Simulation summary

dissociative electron capture by gaseous SiCl(NCO) to give Si(NCO) + Cl⁻ was studied in r2SCAN-D4//ωB97X-D3(BJ) (remark: not checked against measurements), where its thermochemical reaction threshold ΔE(0 K) equals 0.84 eV.
Within r2SCAN, a Zn atom (neighbours O at 1.88, 1.94, 1.95 and 2.36 Å; nearest metal Ga at 2.96 Å; 4.4 Å from the defect) at an O vacancy (charge +1; the missing O was bonded to 3 Ga; nearest metals Ga at 1.9 Å, Ga at 1.9 Å, Ga at 2.1 Å, Ga at 3.5 Å and Ga at 3.6 Å) in a-InGaZnO (In:Ga:Zn = 1:3:2) (remark: a learned potential made the glass; this form is never the stable one in HSE06) is found to have a s contribution to the local spin moment in the PAW sphere of 0.004 electrons, a p-electron spin moment of the atom within its PAW sphere of 0.002 electrons and a d spin density integrated over the atom's PAW sphere of 0.002 electrons.
Within ωB97X-D3(BJ), gaseous ZrCl(NMe2)2⁻ (singlet, anion of: chlorobis(dimethylamido)zirconium) is found to have a Hirshfeld partial charge on zirconium of 0.07 e, a Hirshfeld partial charge on chlorine of -0.38 e and a Hirshfeld charge on each NMe2 ligand of -0.36 e.
Within r2SCAN, an O atom (bonded to 2 Ga and 1 Zn at 1.85 to 2.04 Å) in amorphous In-Ga-Zn oxide (In:Ga:Zn = 1:1:2) (defect-free, quenched sample 6) (remark: such values missed their lab check; a learned potential made the glass) is found to have a ¹⁷O QCC (C_Q) of 5.85 MHz and an EFG asymmetry parameter η of 0.30.
The reaction Si-N + HCl → Si-Cl + H-N of one molecule with one Si-N bond in amorphous SiOCN with 11 at.% H (Si40O40N18C10H14 model) (attack on Si bonded to 2 O and 2 N, at one 1.69 Å bond chosen for a low-energy TS, the leaving N linked to 1 H and 2 Si with angles of 117° and 135° to that bond) was studied in r2SCAN+rVV10 (remark: the glass is a bond-switching model; the highest of 2 saddles; the attacked bond doesn't fully break; a higher saddle may lie on the way), where its zero-point vibrational energy (ZPVE) correction to the saddle-point energy relative to the free molecule and the gas-free glass equals 0.15 eV.
Within r2SCAN, self-trapped holes (peroxide, charge state +2) in amorphous In-Ga-O (In:Ga = 1:1) (localized within a few Å of an O site at the valence band maximum, originally coordinated by one Ga (1.87 Å) and two In (2.04, 2.23 Å), Fermi level at the CBM, referenced to the defect-free film) (remark: a learned potential made the glass; not checked against measurements, and a related check on crystals missed; one site in one model) is found to have a formation energy of the defect in the +2 charge state of 1.91 eV.
interstitial fluorine in amorphous indium gallium zinc oxide (In:Ga:Zn = 1:3:6) (site of a threefold-coordinated fluoride anion at charge -1, F–Zn distances of 2.00, 2.19 and 2.26 Å, Fermi energy at the conduction band edge, with respect to ½F2) was studied in HSE06 (relaxed in HSE06) (remark: a learned potential made the glass; not checked against measurements; one site in one model), where its formation energy of the defect in the -1 charge state equals -3.30 eV.
Within r2SCAN+rVV10, a shorted MIM capacitor with a monoclinic (P21/c) HfO2(001) dielectric and Mo(110) electrodes (8 cation planes thick, clamped to the polar phase's lattice, twofold axis a along the polar phase's long axis, bcc Mo strained to fit the film, abrupt single-domain model, at the wider of its two interfaces) (remark: not checked against measurements) is found to have a N_contacts/A for O(film)–Mo(electrode) of 12.7 per nm², a length of the shortest contact between oxygen in the film and molybdenum in the electrode of 2.09 angstrom, a ⟨d⟩ of O(film)–Mo(electrode) contacts of 2.22 angstrom, a N_contacts/A for Hf(film)–Mo(electrode) of 25.5 per nm², a length of the shortest contact between hafnium in the film and molybdenum in the electrode of 2.81 angstrom and a ⟨d⟩ of Hf(film)–Mo(electrode) contacts of 3.35 angstrom.
Ir(111) under a methylated silica monolayer that faces it with 4 metal-bound oxygens per Si8O12 cell (a proxy for a low-k dielectric) was studied in rev-vdW-DF2 (remark: not checked against measurements; an idealized interface), where its energy gained as the hydroxylated monolayer bonds to the metal and releases H2 (positive if favorable) equals -0.248 J/m².
The reaction O-H* + TiCl4 → O-TiCl3* + HCl (first ligand exchange) on amorphous InGaZnO4 with 6.9 OH groups per square nanometer (in-plane supercell area 1.16 nm²) was studied in r2SCAN+rVV10 (remark: one patch of a glass that a learned potential made; other bonds change too), where its QTAIM (Bader) charge of the reacting H atom at the transition state equals 0.43 e, its QTAIM (Bader) charge of the reacting Ti atom at the transition state equals 2.19 e and its QTAIM (Bader) charge of the reacting Cl atom at the transition state equals -0.47 e.
Within HSE06, a vacancy of N in wurtzite AlN [P63mc] (charge 0, spin 1/2, about Cs symmetry, nucleus: N with 4 Al at 1.88 to 1.89 Å, 3.74 Å from the atom with the most spin, mean of 2 alike) is found to have a principal component of A(¹⁴N) with the smallest absolute value of 11.6 MHz, a ¹⁴N HFC principal value Aii (second largest in magnitude) of 11.7 MHz, a largest-magnitude principal value of the ¹⁴N hyperfine tensor of 16.3 MHz and a core spin-polarisation contribution to the ¹⁴N Fermi contact term of -1.19 MHz.
Within r2SCAN, the Al adatom on Al/Rh-terminated CsCl-type RhAl(110) (ideal cut) (remark: not checked against measurements; uses lower magnetic states in which it wasn't relaxed) is found to have a Vineyard prefactor for hopping along [001] of 68 THz and an unstable-mode frequency at the saddle point, [001] hop (magnitude) of 2.1 THz.
Within rev-vdW-DF2//r2SCAN+rVV10, the removal of one surface atom as H2O(g) on previously adsorbate-free (110) face of rutile-structure TiO2 loaded with 7.8 HCl per square nanometer (1.15 nm² slab cell) (remark: not checked against measurements; a rebuilt layer, which a real surface needn't reach; an upper bound; sensitive to the slab's thickness) is found to have a lowest removal energy found among the sites, with any ligands supplied by the surface of 0.74 eV.
Within a mean-field microkinetic model on optB88-vdW//rev-vdW-DF2 (worse than guessing on published processes), three-step thermal ALD of NbSi2 with Nb(CH3)3Cl2, Si2Cl6 and H2 pulses, in that order, on Si-terminated NbSi2(10-12) (doses: 10 Pa for 2 s then 100 Pa for 10 s then 100 Pa for 10 s, with 5 s purges) (remark: this model missed its lab check; the model has no sink for the precursor's carbon, so any that stays limits growth; some by-products' volatility is assumed; saturation is unsure, as dense layers rebuild the surface; no growth of NbSi2, with solid C favoured; that may be false, as this functional puts deposition too far uphill) is found to have a net areal density of Nb atoms added per cycle at 200 °C of 0.00 atoms/nm², a net areal density of Si atoms added per cycle at 200 °C of 0.00 atoms/nm², a net areal density of Nb atoms added per cycle at 300 °C of 0.030 atoms/nm² and a net areal density of Si atoms added per cycle at 300 °C of 0.018 atoms/nm².
Within HSE06, Sn on Si's site in α-quartz SiO2 [P3221] (charge -1, spin 1/2, about C1 symmetry, nucleus: Sn with 4 O at 1.98 to 2.07 Å, part of the defect and with the most spin) (remark: a lower, rearranged state exists; the isotropic part lacks core polarization) is found to have an a_iso(¹¹⁹Sn) of -14667 MHz and an axial component b of the tin-119 hyperfine tensor (A∥ = A_iso + 2b) of -178 MHz.
Within LDA, rutile TiO2 with 1 Al for Ti and 1 Ta for Ti in 8 formula units (lowest arrangement found, (001) film at 0% biaxial strain, space group Cm, the ideal rutile cell's axes a ≤ b, single domain at 0 K and fixed strain) (remark: the same calculation in r2SCAN+rVV10 missed its lab check; the cell is polar, so this may be a frozen ferroelectric's response; r2SCAN+rVV10 missed a lab check of how strain shifts anatase's soft mode; undoped rutile TiO2 comes out much too soft) is found to have an out-of-plane polarization change ΔP⊥ under a field of 1 MV/cm applied in the softer sense of 8.08 μC cm⁻² and an out-of-plane energy storage density at 1 MV/cm (softer polarity) of 4.04 J/cm³.
Within PBEsol, W migration by the vacancy mechanism in hcp Ru [P63/mmc] (path: the lowest for long-range travel, on Ru's site, paired with a vacancy of Ru) (remark: a rival form or path lies close; this method missed its lab check) is found to have a migration energy Em at ΔV/V0 = -1.5% (hydrostatic) of 2.537 eV, a migration energy Em at ΔV/V0 = +1.5% (hydrostatic) of 2.358 eV, an activation energy for migration under -2% biaxial strain in the (001) plane of 2.566 eV, an activation energy for migration under +2% biaxial strain in the (001) plane of 2.278 eV, a minimum hopping barrier among orientations at ε = -1% under uniaxial stress σ ∥ [100] of 2.413 eV and a minimum hopping barrier among orientations at ε = +1% under uniaxial stress σ ∥ [100] of 2.385 eV.
Within transition-state theory on PBEsol with r2SCAN+rVV10's prefactor, a single Mo adatom at an Mg-substituted close-packed step of Mo(110), with every second edge atom replaced by Mg (remark: the same calculation in r2SCAN+rVV10 missed its lab check on barriers; the adatom is metastable, as it's lower once it enters or rearranges the surface; the added element's arrangement is assumed) is found to have a jump rate per path parallel to the step at its foot, 25 °C of 1.2e-05 s⁻¹, a jump rate per path parallel to the step at its foot, 100 °C of 0.034 s⁻¹, a jump rate per path parallel to the step at its foot, 250 °C of 290 s⁻¹ and a jump rate per path parallel to the step at its foot, 400 °C of 44000 s⁻¹.
the third intermediate in the aqueous cleavage of the Si-N bond of SiF3-NH2 (a cluster model of silicon nitride) by H3PO4 (3 further explicit waters, etchant at 1 mol/L, associative path; at this point: adduct) was studied in ωB97M-V/SMD//B3LYP-D4, where its Si-N Wiberg bond order (bond to the leaving group) equals 0.46, its IAO-derived charge of the silicon center equals 1.95 e and its intrinsic atomic orbital (IAO) charge of the departing nitrogen equals -0.77 e.
Within PBE0-D3(BJ), the gas-phase reaction TiMe4 + NH3 → TiMe3(NH2) + CH4 (remark: not checked against measurements) is found to have a reaction enthalpy at 298 K of -108.2 kJ mol⁻¹ and an entropy change of the reaction at 298 K and 1 bar of 21 J/(mol K).
Within HSE06+rVV10 on r2SCAN+rVV10 geometries, one Sb atom on free-standing monolayer 1T-PtS2 with two S vacancies, one in each face and as close as they can be (where it lands, in a periodic sheet of 46 atoms) is found to have a highest occupied eigenvalue aligned to the electrostatic vacuum potential on the atom's side of -6.30 eV and a LUMO energy relative to the vacuum level on the atom's side of -5.67 eV.
Within PBE0-D3(BJ)//ωB97X-D3(BJ), the gas-phase dissociative electron attachment e⁻ + ZrCl2(OEt) → ZrCl(OEt) + Cl⁻ (remark: not checked against measurements; a ground state's spin is unsure) is found to have a thermochemical reaction threshold ΔE(0 K) of 1.81 eV.
An O atom (bonded to 3 Ga; 3.55 Å from the defect) at interstitial H (charge -1; as a hydroxyl; nearest metals Ga at 2.5 Å, Ga at 2.5 Å, Ga at 2.7 Å, Ga at 3.0 Å and Ga at 3.1 Å) in non-crystalline In-Ga oxide of metal composition In:Ga = 1:5 was studied in LAK on r2SCAN geometries (remark: such values missed their lab check; a learned potential made the glass; metals trap two of the electrons, and in HSE06 such forms are almost never as stable as charge +1; includes a lasting rearrangement of the glass), where its ¹⁷O QCC (C_Q) equals 6.26 MHz.
the reaction Zn(C2H5)2* + IrCl(CO)3* → Zn(C2H5)2Cl* + Ir(CO)3* on Ir(111) was studied in RPBE//rev-vdW-DF2 (remark: a reactant or product has no intact minimum; further bonds break past the saddle), where its reaction barrier referenced to the separately adsorbed reactants equals 0.09 eV.
An O atom (bonded to 1 Ga and 3 Zn; 3.29 Å from the defect) at interstitial H (charge -1; as a hydroxyl; nearest metals Zn at 2.4 Å, Zn at 2.4 Å, Zn at 2.4 Å, Ga at 2.9 Å and Zn at 2.9 Å) in non-crystalline Ga-Zn oxide of metal composition Ga:Zn = 1:5 was studied in HSE06 on r2SCAN geometries (remark: such values missed their lab check; a learned potential made the glass; metals trap two of the electrons, and in HSE06 such forms are almost never as stable as charge +1), where its ¹⁷O QCC (C_Q) equals -2.05 MHz.
polar orthorhombic (Pca21) HfO2 with Al on 3.12% of the cation sites and Nb on 3.12% of the cation sites (stress-free, one quasi-random Hf30AlNbO64 cell) was studied in r2SCAN+rVV10, where its cell volume normalized per cation site equals 32.90 Å^3 and its mean displacement of the anions along the polar axis from the cubic fluorite positions equals 0.274 angstrom.
gaseous CoCp(CO)(N2) (name: carbonyl(cyclopentadienyl)(dinitrogen)cobalt) was studied in PBE0-D3(BJ)//ωB97X-D3(BJ) (remark: a ground state's spin is unsure), where its singlet–triplet electronic energy gap (ET − ES) equals 0.25 eV.
Li on W's site in 2H-WS2 [P63/mmc] was studied in r2SCAN+rVV10 with HSE06 band edges, where its highest thermodynamically stable charge state equals 0.00 e.
Ru on Ta's site in amorphous Ta4N (mean over sites) was studied in RPBE on r2SCAN geometries (remark: not checked against measurements; a learned potential made the glass; sites were chosen for an easy hop of the host's atom), where its vacancy-mediated migration barrier into an adjacent Ta vacancy equals 1.27 eV.
Within r2SCAN, the P63mc phase of ZnO incorporating 2.6×10²¹ Y atoms per cm³ in place of 6.25% of its Zn atoms (periodic neutral impurities, r2SCAN lattice of the undoped host, spin-orbit coupling neglected) (remark: not checked against measurements) is found to have an EF − EC of 1.726 eV.
A substitutional As impurity at the O site in m-ZrO2 (charge +2, spin 1/2, on the O site with 3 Zr at a mean 2.09 Å, about C1 symmetry, nucleus: Zr with 6 O at 2.03 to 2.34 Å and 1 As at 2.86 Å, 2.86 Å from the atom with the most spin) was studied in HSE06 (remark: this charge is never the stable one), where its Nf↑ − Nf↓ in the atom's PAW sphere equals 0.001 electrons.
ZnO [#186] (wurtzite phase, under uniaxial tensile stress in the [0001] direction) was studied in r2SCAN, where its min. phonon freq. (15% tensile strain, small-supercell q-points, excl. Γ acoustic modes, imaginary if < 0) equals 2.15 THz.